Calculated properties

Calculations on the reaction Al(C2H5)(dmap)* → Al(dmap)* + C2H5* on Al-terminated NiAl(100) (dmap: 1-dimethylamino-2-propoxide) with RPBE//rev-vdW-DF2 (remark: the barrier may be far too high, as the path may not begin at the reactant's lowest pose; no saddle, as the path falls straight to the products) yield a top of the proposed energy profile, referenced to the adsorbed reactant of 0.28 eV. Calculations on the decomposition of adsorbed SiFI3 to adsorbed SiFI2 and adsorbed I on silicon-terminated HfSi(210) (indexed with b < c < a) with optB88-vdW//rev-vdW-DF2 (remark: the same calculation in rev-vdW-DF2 missed its lab check; an adsorbate has partly split; it probably has a faster way to split; no saddle, as the path falls straight to the products) yield a top of the proposed energy profile, referenced to the adsorbed reactant of 0.10 eV. Calculations on the reaction Al(CH3)2Cl* → Al(CH3)Cl* + CH3* on Al-terminated Al3Ta(110) precovered with 17.9 Ta per nm² (1.4 nm² cell) with optB88-vdW//rev-vdW-DF2 (remark: the same calculation in rev-vdW-DF2 missed its lab check on clean surfaces' barriers; a bond is so stretched that an adsorbate may be little more than its pieces; an adsorbed state may be short-lived; it may split as it lands; no saddle, as the path falls straight to the products; further bonds break past the saddle) yield a top of the proposed energy profile, referenced to the adsorbed reactant of 0.05 eV. Calculations on the reaction Si3H8* → SiH3SiH2SiH2* + H* on Si-terminated Mo3Si(110) precovered with 5.9 I per nm² (1.35 nm² cell) with rev-vdW-DF2 (remark: this method missed its lab check on clean surfaces' barriers; it may split as it lands; the barrier may be far too high, as the top wasn't joined to the reactant; getting through the layer probably has a higher barrier; no saddle, as the path falls straight to the products) yield a top of the proposed energy profile, referenced to the adsorbed reactant of 0.87 eV. With optB88-vdW//rev-vdW-DF2, we obtain for the reaction Ru(cod)(CO)3* → Ru(cod)(CO)2* + CO* on Ru(0001) precovered with 1.3 cod per nm² (1.59 nm² cell, cod: 1,5-cyclooctadiene) (remark: the same calculation in rev-vdW-DF2 missed its lab check on clean surfaces' barriers; an adsorbed state may be short-lived; no saddle, as the path falls straight to the products; the top lies below the separated reactants or products) a top of the proposed energy profile, referenced to the adsorbed reactant of -0.05 eV. Calculations on the reaction SiClI* → SiCl* + I* on Si/Ti-terminated C54-TiSi2(131) (axes a < b < c) with optB88-vdW//rev-vdW-DF2 (remark: the same calculation in rev-vdW-DF2 missed its lab check; no saddle was found on the path; further bonds break past the saddle) yield a top of the proposed energy profile, referenced to the adsorbed reactant of 0.00 eV. With r2SCAN+rVV10//rev-vdW-DF2, we obtain for the reaction Hf(HN(CH3)2)(N(CH3)2)(NH2)(Cp)* → Hf(N(CH3)2)(NH2)(Cp)* + HN(CH3)2* on Hf/N-terminated HfN(100) (remark: the same calculation in rev-vdW-DF2 missed its lab check; the barrier may be far too high, as the path may not begin at the reactant's lowest pose; no saddle, as the path falls straight to the products) a top of the proposed energy profile, referenced to the adsorbed reactant of 0.73 eV. Calculations on the reaction Co(tmeda)Cl* → CoCl* + tmeda* on Co(0001) (tmeda: tetramethylethylenediamine) with optB88-vdW//rev-vdW-DF2 (remark: the same calculation in rev-vdW-DF2 missed its lab check; a pose with a barely broken bond is lower; no saddle, and the path may rise further) yield a top of the proposed energy profile, referenced to the adsorbed reactant of 0.99 eV. With RPBE//rev-vdW-DF2, we obtain for breakdown of Zn(C2H5)2 already adsorbed on nickel (111) into Zn(C2H5)* and C2H5* (remark: it probably has a faster way to split; no saddle, as the path falls straight to the products; the reactant is unbound in this method, so this means little) a top of the proposed energy profile, referenced to the adsorbed reactant of 0.15 eV. Calculations on the reaction SiH3CH3* → SiH2CH3* + H* on Ni/Si-terminated NiSi(111) precovered with 1.9 (EtCp) per nm² (1.54 nm² cell) with RPBE//rev-vdW-DF2 (remark: no saddle was found on the path; the reactant is unbound in this method, so this means little; the top lies below the separated reactants or products) yield a top of the proposed energy profile, referenced to the adsorbed reactant of -0.02 eV. With rev-vdW-DF2, we obtain for SiH2Cl2(a) → SiHCl2(a) + H(a) on Si-terminated TaSi2(10-12) predosed to a coverage of 7.9 Br atoms/nm² (1.53 nm² cell) (remark: this method missed its lab check on clean surfaces' barriers; the surface itself rearranges; an adsorbed state may be short-lived; it may split as it lands; the layer has a lower arrangement that the search missed; the layer rearranges into a higher form than its reference, and a lower one may exist; may include a further rebuilding of the surface; the barrier may be far too high, as the top wasn't joined to the reactant; no saddle, as the path falls straight to the products) a top of the proposed energy profile, referenced to the adsorbed reactant of 1.54 eV. With RPBE//rev-vdW-DF2, we obtain for breakdown of (CH3)2NNH2 already adsorbed on platinum (111) into N(CH3)2* and NH2* (remark: no saddle was found on the path) a top of the proposed energy profile, referenced to the adsorbed reactant of 0.77 eV and an Ea,app along the proposed path (gas-phase reactant as reference) of 0.16 eV. Calculations on the reaction NiCl2* → NiCl* + Cl* on Ni-terminated δ-Ni2Si(100) (axes b < a < c) precovered with 22.9 Ni per nm² (1.05 nm² cell) with rev-vdW-DF2 (remark: this method missed its lab check on clean surfaces' barriers; a bond is so stretched that an adsorbate may be little more than its pieces; an adsorbed state may be short-lived; it may split as it lands; no saddle was found on the path) yield a top of the proposed energy profile, referenced to the adsorbed reactant of 0.00 eV. With optB88-vdW//rev-vdW-DF2, we obtain for the reaction Cu(hfac)(vtms)* → Cu(vtms)* + hfac* on Al-terminated θ-CuAl2(001) precovered with 5.5 C2H5 per nm² (1.83 nm² cell, hfac: hexafluoroacetylacetonate, vtms: vinyltrimethylsilane, SiC5H12) (remark: the same calculation in rev-vdW-DF2 missed its lab check on clean surfaces' barriers; the surface itself rearranges; it may split as it lands; the layer rearranges into a higher form than its reference, and a lower one may exist; no saddle was found on the path) a top of the proposed energy profile, referenced to the adsorbed reactant of 1.18 eV. Calculations on the elementary step Mo(PF3)2* → Mo(PF3)* + PF3* on the Mo/N termination of β-Mo2N(001) with optB88-vdW//rev-vdW-DF2 (remark: the same calculation in rev-vdW-DF2 missed its lab check; the barrier may be far too high, as the path may not begin at the reactant's lowest pose; no saddle, as the path falls straight to the products) yield a top of the proposed energy profile, referenced to the adsorbed reactant of 0.78 eV. With rev-vdW-DF2, we obtain for the reaction Al(CH3)2* → Al(CH3)* + CH3* on Al/Rh-terminated RhAl(110) precovered with 8.9 C per nm² (1.01 nm² cell) (remark: this method missed its lab check on clean surfaces' barriers; the surface itself rearranges; the layer rearranges into a lower form than its reference; the layer has a lower arrangement that the search missed; counts from the reactant's rearranged layer; the top may be too high, as its layer is in a higher form than the reactant's; may include a further rebuilding of the surface; the layer is metastable; no saddle, and the path may rise further) a top of the proposed energy profile, referenced to the adsorbed reactant of 0.36 eV and a peak energy of the proposed pathway relative to the adsorbed products at infinite separation of 0.83 eV.